First-principles data

Task: estimate the DFT-r2SCAN result for ordered NaGa0.5Al0.5SiO4 [P-4, no. 81].
Answer: mean atomic volume 13.4 Å³ per atom